Calculated properties

orthorhombic Ti₂HfZr₃Ge₂Si in Amm2 by PET-OMat-S (machine-learned potential) -> shear sound speed (polycrystalline) 3.110 km/s, Debye temperature derived from elastic moduli 388.4 K
tetragonal intermetallic GdSc₄ in I4/mmm by DFT-PBEsol (remark: not the ground state) -> shear sound speed (polycrystalline) 2.283 km/s, Debye temperature derived from elastic moduli 260.1 K
orthorhombic cesium rubidium lead chloride (CsRbPb₂Cl₆) in Pmn2₁ by DFT-r2SCAN -> shear sound speed (polycrystalline) 1.403 km/s, Debye temperature derived from elastic moduli 146.1 K
La2Ru3Co in R-3m by DFT-PBEsol -> shear sound speed (polycrystalline) 1.256 km/s, Debye temperature derived from elastic moduli 163.7 K
orthorhombic intermetallic ZrTiTa₂Mo₆ in Amm2 by MACE-MPA-0 (machine-learned potential) -> shear sound speed (polycrystalline) 2.625 km/s, Debye temperature derived from elastic moduli 343.3 K
MgHfZnGa in Pmmm by DFT-HSE06 -> shear sound speed (polycrystalline) 2.821 km/s, Debye temperature derived from elastic moduli 357.1 K
CdAl2SeTe3 in P1 by DFT-PBEsol -> shear sound speed (polycrystalline) 1.882 km/s, Debye temperature derived from elastic moduli 200.3 K
tetragonal intermetallic Y₂Zr₄Pt₅Rh in I4/mmm by DFT-r2SCAN -> shear sound speed (polycrystalline) 1.768 km/s, Debye temperature derived from elastic moduli 220.6 K
CrB-type SrSi by DFT-PBEsol -> shear sound speed (polycrystalline) 3.025 km/s, Debye temperature derived from elastic moduli 333.0 K
orthorhombic K₄SiGeP₄ in I222 by DFT-PBEsol -> shear sound speed (polycrystalline) 2.334 km/s, Debye temperature derived from elastic moduli 257.7 K
Mg2Cd2TeS3 in Cm by DFT-HSE06 -> shear sound speed (polycrystalline) 2.148 km/s, Debye temperature derived from elastic moduli 241.4 K
tetragonal intermetallic ScTiZr₆Cu₄ in I4mm by PET-MAD-S 1.6 (machine-learned potential) -> shear sound speed (polycrystalline) 2.340 km/s, Debye temperature derived from elastic moduli 294.2 K
tetragonal HgMgSiGeP₄ in I4̄ by DFT-PBEsol -> shear sound speed (polycrystalline) 2.849 km/s, Debye temperature derived from elastic moduli 341.4 K
WNi4 in I4/mmm by DFT-PBEsol -> shear sound speed (polycrystalline) 2.811 km/s, Debye temperature derived from elastic moduli 415.8 K
orthorhombic intermetallic Nb₂Ir₃Pt₃ in Fmmm by MACE-MPA-0 (machine-learned potential) -> shear sound speed (polycrystalline) 2.877 km/s, Debye temperature derived from elastic moduli 383.8 K
monoclinic manganese mercury chloride (MnHgCl₂) in C2/m by DFT-HSE06 (remark: doubtful: it relaxed to a cell whose proportions differ from the given one's by over 8%) -> shear sound speed (polycrystalline) 0.922 km/s, Debye temperature derived from elastic moduli 96.56 K
orthorhombic InB₄P₅ in Imm2 by DFT-PBEsol -> shear sound speed (polycrystalline) 4.720 km/s, Debye temperature derived from elastic moduli 653.0 K
rhombohedral lutetium scandium aluminum oxide (LuSc₂AlO₆) in R3 by DFT-PBEsol -> shear sound speed (polycrystalline) 3.848 km/s, Debye temperature derived from elastic moduli 572.4 K
RbCsAgAu3P2 in Cm by PET-OMat-S (machine-learned potential) -> shear sound speed (polycrystalline) 0.799 km/s, Debye temperature derived from elastic moduli 83.29 K
triclinic Ga₂ZnSeSTe₂ in P1 by PET-MAD-S 1.6+D3(BJ) (machine-learned potential) -> shear sound speed (polycrystalline) 2.218 km/s, Debye temperature derived from elastic moduli 247.2 K
orthorhombic AlGa₃N₂P₂ in Cmm2 by DFT-HSE06 -> shear sound speed (polycrystalline) 4.096 km/s, Debye temperature derived from elastic moduli 545.6 K
TaPt in Pmma by DFT (LDA) -> shear sound speed (polycrystalline) 2.509 km/s, Debye temperature derived from elastic moduli 334.1 K
Cr2MoMn in R-3m by DFT-PBEsol (remark: doubtful) -> shear sound speed (polycrystalline) 3.666 km/s, Debye temperature derived from elastic moduli 528.1 K
CuHg2GaSe3S in P1 by PET-OMAD-S (machine-learned potential) -> shear sound speed (polycrystalline) 1.672 km/s, Debye temperature derived from elastic moduli 194.2 K
cubic nickel palladium silicide (Ni₃PdSi₈) in Pm3̄m by PET-OMat-S (machine-learned potential) -> shear sound speed (polycrystalline) 2.307 km/s, Debye temperature derived from elastic moduli 322.6 K
cubic Al₂La₆CO in Fm3̄m by DFT-r2SCAN -> shear sound speed (polycrystalline) 2.743 km/s, Debye temperature derived from elastic moduli 301.8 K
orthorhombic intermetallic TaV₅Pd₄ in Cmmm by PET-MAD-S 1.6 (machine-learned potential) -> shear sound speed (polycrystalline) 2.386 km/s, Debye temperature derived from elastic moduli 327.8 K
triclinic magnesium zinc cadmium selenide (Mg₄ZnCdSe₆) in P1 by MACE-MPA-0+D3(BJ) (machine-learned potential) -> shear sound speed (polycrystalline) 2.066 km/s, Debye temperature derived from elastic moduli 233.6 K
monoclinic In₂NaKI₃Br in Pm by PET-OMAD-S (machine-learned potential) -> shear sound speed (polycrystalline) 1.196 km/s, Debye temperature derived from elastic moduli 118.9 K
orthorhombic TaYN₂O in Ima2 by DFT-r2SCAN -> shear sound speed (polycrystalline) 3.516 km/s, Debye temperature derived from elastic moduli 505.1 K
La6As2SbBiP2 in C2/m by MACE-MPA-0 (machine-learned potential) -> shear sound speed (polycrystalline) 2.502 km/s, Debye temperature derived from elastic moduli 262.1 K
monoclinic intermetallic MnFePt₂Ni₈ in C2/m by PET-OMat-S (machine-learned potential) -> shear sound speed (polycrystalline) 2.842 km/s, Debye temperature derived from elastic moduli 410.2 K